When H* on Mo(110) with 3.6 pre-adsorbed PF3* per nm² (simulation cell of 1.12 nm² in the surface plane) is calculated with r²SCAN+rVV10//rev-vdW-DF2 (remark: the same calculation in rev-vdW-DF2 missed its lab check on clean surfaces), the reaction energy of formation from gaseous H2 is -0.81 eV and the coverage-induced change in adsorption energy from the clean surface (positive if weaker) is 0.00 eV.
We ran optB88-vdW//rev-vdW-DF2 on cyclo-CCCH2CH2CH(O)CCHCH adsorbed on Ir(100) (remark: the same calculation in rev-vdW-DF2 missed its lab check) and found that its formation energy w.r.t. H2O(g) + CH4(g) + H2(g) is 7.12 eV.
We ran HSE06 on an O vacancy holding one H in amorphous Sn-Zn oxide (Sn:Zn = 1:2) (mean over sites, Fermi level at the conduction band minimum, against ½O2 and ½H2) (remark: a learned potential made the glass; not checked against measurements) and found that its charged-state formation energy (q = +1) is 3.17 eV.
When Ti(cyclo[CCHCHCHCH]) adsorbed on Al-terminated γ-TiAl(110) precovered with 15.3 Al per nm² (1.37 nm² cell) is calculated with RPBE//rev-vdW-DF2 (remark: the same calculation in rev-vdW-DF2 missed its lab check on clean surfaces; the surface itself rearranges; the layer rearranges into a higher form than its reference, and a lower one may exist), the formation energy, ΔE_form, using solid Ti, CH4 gas and H2 gas as references is 5.20 eV and the coverage-induced change in adsorption energy from the clean surface (positive if weaker) is -0.57 eV.
We ran HSE06 on O_i in amorphous InGaZnO4 (site hosting a peroxide anion at net defect charge 0, cation–O distances 1.88 Å (Ga) and 2.07 Å (Zn) for one atom, 2.00 and 2.22 Å (both Zn) for the other, electron chemical potential at the CBM, ½O2 reference state) (remark: a learned potential made the glass; not checked against measurements, and a related check on crystals missed; a single hole may be bound too weakly; one site in one model; includes a lasting rearrangement of the glass; a lower form of another sort isn't counted) and found that its charged-state formation energy (q = -1) is 0.31 eV.
We ran r²SCAN+rVV10//rev-vdW-DF2 on CCCHC(CF2)O on the θ-CuAl2(101) surface terminated by Al and Cu (remark: the same calculation in rev-vdW-DF2 missed its lab check) and found that its formation energy ΔEf with respect to gaseous CH4, H2O, HF and H2 is 8.98 eV.
When substitutional Cl on the O site in amorphous Ga-Zn-O (Ga:Zn = 1:1) (site mean, EF set to the CBM, μ values = ½E(Cl2) and ½E(O2)) is calculated with HISS (remark: a learned potential made the glass; not checked against measurements; some of its traps are shallow in r2SCAN, and may ionise in a larger cell), the charged-state formation energy (q = -1) is 2.41 eV.
We ran optB88-vdW//rev-vdW-DF2 on SiH2Cl(ads) on (Co,Si)-terminated CoSi(100) (Si precoverage = 13.7 atoms/nm²) (simulation cell of 1.17 nm² in the surface plane) (remark: the same calculation in rev-vdW-DF2 missed its lab check on clean surfaces) and found that its formation energy w.r.t. SiH4(g) + HCl(g) + H2(g) is -1.68 eV and its coverage-induced change in adsorption energy from the clean surface (positive if weaker) is 0.43 eV.
We ran RPBE//rev-vdW-DF2 on CCHCCC on Al/Ru-terminated RuAl(110) (remark: the same calculation in rev-vdW-DF2 missed its lab check) and found that its formation energy w.r.t. CH4(g) + H2(g) is 8.49 eV.
When an O vacancy near the interface of amorphous La2O3 on amorphous SiO2 (5.8 Å into the amorphous La2O3 from interface 2, at a site bonded to 3 La, Fermi level at the VBM of amorphous La2O3, against O2 molecules) is calculated with HISS (remark: one site in one model; a lower structure may be missing; not checked against measurements), the ΔHf (q = +2) is -3.05 eV.
When a single H trapped at an O vacancy in amorphous In–Ga–O with an In:Ga cation ratio of 2:1 (Fermi level at the CBM, ½O2 and ½H2 as reference states, averaged over 9 sites with 2 In and 1 Ga as nearest neighbors) is calculated with HSE06 (remark: a learned potential made the glass; not checked against measurements; some of its traps are shallow in r2SCAN, and may ionise in a larger cell; at some sites another trap is over 1 eV lower), the charged-state formation energy (q = -1) is 4.88 eV.
We ran HISS on Ni on Si's site near the interface of pseudomorphic Si0.75Ge0.25 on Si(001) (1.9 Å into the Si from interface 1, at a site bonded to 4 Si, Fermi level at the VBM of Si0.75Ge0.25, against fcc Ni and Si) (remark: one site in one model; a hybrid's energy for a metal is a doubtful reference; not checked against measurements) and found that its ΔHf (q = +2) is 2.89 eV, its ΔHf (q = +1) is 2.53 eV, its ΔHf (q = 0) is 2.42 eV, its ΔHf (q = -1) is 2.88 eV and its ΔHf (q = -2) is 3.75 eV.
When AlCl4* on Al-terminated Ni2Al3(10-11) is calculated with r²SCAN+rVV10//rev-vdW-DF2 (remark: the same calculation in rev-vdW-DF2 missed its lab check; some starts fell apart, so it may be short-lived), the formation energy, ΔE_form, using solid Al, HCl gas and H2 gas as references is -7.19 eV.
When SiHI2 on Si-terminated NbSi2(10-12) with 7.8 preadsorbed CH3O per nm² (simulation cell of 1.53 nm² in the surface plane) is calculated with RPBE//rev-vdW-DF2 (remark: the same calculation in rev-vdW-DF2 missed its lab check on clean surfaces; the surface itself rearranges; includes a transfer of charge that depends on the cell, and is probably overstated), the formation energy w.r.t. HI(g) + SiH4(g) + H2(g) is -0.49 eV.
When SiH3SiH2 adsorbed on Si-terminated Mo3Si(110) precovered with 8.9 Cl per nm² (simulation cell of 1.35 nm² in the surface plane) is calculated with r²SCAN+rVV10//rev-vdW-DF2 (remark: the same calculation in rev-vdW-DF2 missed its lab check on clean surfaces; the layer rearranges into a higher form than its reference, and a lower one may exist), the formation energy w.r.t. SiH4(g) + H2(g) is 0.66 eV.
When a chemisorbed N atom on acac-modified Ru(0001) (ligand density 2.5 nm⁻²) (1.59 nm² cell, acac: acetylacetonate) is calculated with rev-vdW-DF2 (remark: this method missed its lab check on clean surfaces), the formation energy w.r.t. NH3(g) + H2(g) is -0.21 eV.
When H_i near the Al2O3/InAs(001) interface with In termination (0.9 Å into the amorphous Al2O3 from interface 2, the lower cation-terminated (001) face of InAs against Al2O3, bonded to 1 O at charge +1, bonded to 1 Al at charge -1, Fermi level at the VBM of InAs, against H2 molecules) is calculated with HISS (remark: one site in one model; includes a wider rearrangement of the stack; not converged with the cell's size; not checked against measurements), the ΔHf (q = +1) is -1.74 eV.
When fluorine interstitial (F_i) in amorphous Ga-Zn oxide with Ga:Zn = 2:1 (site where it relaxes to a fluoride ion in charge state -1, d(F–Zn) = 2.01, 2.20 Å, d(F–Ga) = 2.07 Å, EF = E_CBM, μ_F = ½E(F2)) is calculated with HISS (remark: a learned potential made the glass; not checked against measurements; one site in one model; includes a lasting rearrangement of the glass), the charged-state formation energy (q = -1) is -4.06 eV.
When a near-interface hydrogen interstitial in Al2O3/4H-SiC(0001) (0.4 Å into the amorphous Al2O3 from interface 2, the C face, (000-1), of 4H-SiC against Al2O3, bonded to 1 C at charge +1, bonded to 1 C at charge -1, Fermi level at the VBM of 4H-SiC, against H2 molecules) is calculated with HSE06 (remark: one site in one model; not checked against measurements), the ΔHf (q = +1) is -1.39 eV.
We ran r2SCAN on interstitial H near the interface of ZrO2/SiO2 on Si(001) (0.7 Å into the amorphous SiO2 from interface 2, the first interface of SiO2 with ZrO2, bonded to 1 O at charge +1, bonded to 2 Zr at charge -1, Fermi level at the VBM of Si, against H2 molecules) (remark: one site in one model; the H stays a proton, with its electrons on the stack's own atoms; not checked against measurements) and found that its ΔHf (q = 0) is 0.99 eV.
We ran HSE06 on interstitial H near the SiO2/Si0.75Ge0.25(110) interface, with Si0.75Ge0.25 strained to match Si (0.3 Å into the Si0.75Ge0.25 from interface 1, bonded to 2 Si at charge +1, bonded to 1 Si at charge -1, Fermi level at the VBM of Si0.75Ge0.25, against H2 molecules) (remark: one site in one model; its rebonding leaves an atom further out short of a bond; not checked against measurements) and found that its ΔHf (q = 0) is 1.53 eV.
When SiH2I on IrSi(011) (axes b < a < c), Si termination, precovered with 19.1 Ir per nm² (simulation cell of 1.57 nm² in the surface plane) is calculated with RPBE//rev-vdW-DF2 (remark: the same calculation in rev-vdW-DF2 missed its lab check on clean surfaces; the surface itself rearranges; an adsorbed state may be short-lived), the formation energy w.r.t. SiH4(g) + HI(g) + H2(g) is -2.07 eV.
When one C atom replacing Si in the vicinity of the SiO2/4H-SiC(11-20) interface (2.0 Å into the amorphous SiO2 from interface 2, at a site bonded to 1 C + 3 O, Fermi level at the VBM of 4H-SiC, against graphite and Si) is calculated with HISS (remark: one site in one model; includes a wider rearrangement of the stack; its depth differs with its charge; not checked against measurements), the ΔHf (q = +2) is 5.46 eV.
We ran HISS on V_O defect in the interface region of a-HfO2 on a-In2O3 (3.7 Å into the amorphous In2O3 from interface 1, site bonded to 3 In, EF at the VBM of amorphous In2O3, vs. O2 molecules) (remark: one site in one model; not checked against measurements) and found that its ΔHf (q = +1) is 1.04 eV and its ΔHf (q = 0) is 3.33 eV.
When Al(CH3)F adsorbed on Al-terminated D023-ZrAl3(110) is calculated with r²SCAN+rVV10//rev-vdW-DF2 (remark: the same calculation in rev-vdW-DF2 missed its lab check), the reaction energy to form it from solid aluminum and gaseous CH4, HF and H2 is -1.99 eV.
When interstitial H near the SiO2/Al0.25Ga0.75N interfaces on both polar faces (0.0 Å into the amorphous SiO2 from interface 2, the N face, (000-1), of Al0.25Ga0.75N against SiO2, bonded to 1 O at charge +1, bonded to 1 N at charge -1, Fermi level at the VBM of Al0.25Ga0.75N, against H2 molecules) is calculated with HISS (remark: one site in one model; the H stays a proton, with its electrons on the stack's own atoms; not checked against measurements), the ΔHf (q = 0) is 0.70 eV and the ΔHf (q = -1) is 4.26 eV.
When Ni(Me-amd) adsorbed on Ni/Si-terminated NiSi(010) (axes b < a < c) (Me-amd: N,N'-dimethylacetamidinate) is calculated with r²SCAN+rVV10//rev-vdW-DF2 (remark: the same calculation in rev-vdW-DF2 missed its lab check), the reaction energy to form it from solid nickel and gaseous CH4, NH3 and H2 is 2.24 eV.
When substitutional N on the O site in amorphous Ga-Zn-O (Ga:Zn = 5:1) (O site, originally CN = 3 with r(O–Ga) = 1.84, 1.88, 1.90 Å, EC − EF = 0, w.r.t. ½N2 and ½O2) is calculated with HSE06 (remark: a learned potential made the glass; not checked against measurements, and a related check on crystals missed; a single hole may be bound too weakly; one site in one model), the charged-state formation energy (q = 0) is 4.48 eV.
When Al(CH3)F adsorbed on the Rh (100) facet is calculated with RPBE//rev-vdW-DF2 (remark: the same calculation in rev-vdW-DF2 missed its lab check), the reaction energy to form it from solid aluminum and gaseous CH4, HF and H2 is -1.70 eV.